Simulation summary

At the r2SCAN shifted to the HSE06 gap level, Na2HgZnF8 [P-1] shows a refractive index at 589 nm (at 45° from a) of 1.48, a refractive index at 589 nm (at 27° from c) of 1.95 and a refractive index at 589 nm (at 42° from b) of 2.90. According to r2SCAN+rVV10 shifted to the HSE06 gap, Ba3ScBi3 [Cmce] has a refractive index at 589 nm (along a) of 3.51, a refractive index at 589 nm (along b) of 3.94 and a refractive index at 589 nm (along c) of 3.56. According to r2SCAN shifted to the HSE06 gap, Ca4NpN4 [#12] has a refractive index at 589 nm (nearly perpendicular to the ac plane) of 1.67, a refractive index at 589 nm (at 43° from a) of 2.15 and a refractive index at 589 nm (at 13° from c) of 2.70. At the r2SCAN shifted to the HSE06 gap level, orthorhombic perovskite LTON [#74] shows a refractive index at 589 nm (along a) of 2.84, a refractive index at 589 nm (along b) of 3.71 and a refractive index at 589 nm (along c) of 2.98. At the r2SCAN+rVV10 shifted to the HSE06 gap level, InHCl [#139] shows a refractive index at 589 nm (across c) of 2.21 and a refractive index at 589 nm (along c) of 2.16. At the r2SCAN+rVV10 shifted to the HSE06 gap level, Rb2Na2PuSe4 [#12] shows a refractive index at 589 nm (nearly perpendicular to the bc plane) of 2.08, a refractive index at 589 nm (at 17° from b) of 2.57 and a refractive index at 589 nm (at 17° from c) of 2.45. At the r2SCAN shifted to the HSE06 gap level, SrNH [Pnma] shows a refractive index at 589 nm (along a) of 2.03, a refractive index at 589 nm (along b) of 2.11 and a refractive index at 589 nm (along c) of 2.11. According to r2SCAN+rVV10 shifted to the HSE06 gap, Ba3Sb4Se9 [#14] has a refractive index at 589 nm (at 8° from c) of 3.49, a refractive index at 589 nm (along b) of 4.02 and a refractive index at 589 nm (nearly perpendicular to the bc plane) of 4.82. At the r2SCAN+U+rVV10 shifted to the HSE06 gap level, Rb2NiHCl6 [#12] shows a refractive index at 589 nm (nearly perpendicular to the bc plane) of 2.14, a refractive index at 589 nm (along b) of 2.63 and a refractive index at 589 nm (at 5° from c) of 2.76. According to r2SCAN+rVV10 shifted to the HSE06 gap, MgSbO2Br [#11] has a refractive index at 589 nm (at 29° from a) of 2.09, a refractive index at 589 nm (along b) of 2.17 and a refractive index at 589 nm (at 20° from c) of 2.26. According to r2SCAN+rVV10 shifted to the HSE06 gap, Mg2GeSe4 [#121] has a refractive index at 589 nm (across c) of 2.47 and a refractive index at 589 nm (along c) of 2.38. According to r2SCAN+U shifted to the HSE06 gap, NiFeTeO6 [#102] has a refractive index at 589 nm (across c) of 1.07 and a refractive index at 589 nm (along c) of 0.55. According to r2SCAN+U shifted to the HSE06 gap, CuFeAsO6 [#15] has a refractive index at 589 nm (at 21° from c) of 3.06, a refractive index at 589 nm (along b) of 3.44 and a refractive index at 589 nm (at 15° from a) of 3.56. At the r2SCAN shifted to the HSE06 gap level, BaSeO3 [P21/c] shows a refractive index at 589 nm (at 12° from a) of 1.73, a refractive index at 589 nm (along b) of 1.84 and a refractive index at 589 nm (at 26° from c) of 1.87. In experiments on TlIO3 (phase not stated), the refractive index is 1.96 (at 1064 nm, in the basal plane, 298 K) and the refractive index is 1.81 (at 1064 nm, along c, 298 K). At the r2SCAN shifted to the HSE06 gap level, thallium iodate (TlIO3) [#160] shows a refractive index at 589 nm (across c) of 2.24 and a refractive index at 589 nm (along c) of 2.04. At the r2SCAN shifted to the HSE06 gap level, LiAcNpO5 [#15] shows a refractive index at 589 nm (at 10° from c) of 1.95, a refractive index at 589 nm (along b) of 2.03 and a refractive index at 589 nm (nearly perpendicular to the bc plane) of 2.08. According to r2SCAN+rVV10 shifted to the HSE06 gap, BaPb2Cl6 [#162] has a refractive index at 589 nm (across c) of 1.92 and a refractive index at 589 nm (along c) of 1.88. According to r2SCAN shifted to the HSE06 gap with spin–orbit coupling, BiIrCl6 [#5] has a refractive index at 589 nm (perpendicular to the ab plane) of 2.13, a refractive index at 589 nm (along b) of 2.32 and a refractive index at 589 nm (along a) of 2.33. According to r2SCAN+rVV10 shifted to the HSE06 gap, K2PdBi2 [Cmcm] has a refractive index at 589 nm (along a) of 2.78, a refractive index at 589 nm (along b) of 2.89 and a refractive index at 589 nm (along c) of 3.19. At the r2SCAN shifted to the HSE06 gap level, Li2SrPH [#63] shows a refractive index at 589 nm (along a) of 2.60, a refractive index at 589 nm (along b) of 2.74 and a refractive index at 589 nm (along c) of 2.76. At the r2SCAN+rVV10 shifted to the HSE06 gap level, Cs2CuCl5 [#107] shows a refractive index at 589 nm (across c) of 1.16 and a refractive index at 589 nm (along c) of 0.75. According to r2SCAN shifted to the HSE06 gap, Be2SnGeAs4 [#82] has a refractive index at 589 nm (across c) of 3.99 and a refractive index at 589 nm (along c) of 3.80. At the r2SCAN+U shifted to the HSE06 gap level, K2WF6 [#136] shows a refractive index at 589 nm (across c) of 1.46 and a refractive index at 589 nm (along c) of 1.47. At the r2SCAN+rVV10 shifted to the HSE06 gap level, NdPaSe4 [#12] shows a refractive index at 589 nm (nearly perpendicular to the bc plane) of 2.55, a refractive index at 589 nm (at 5° from c) of 3.17 and a refractive index at 589 nm (along b) of 3.18.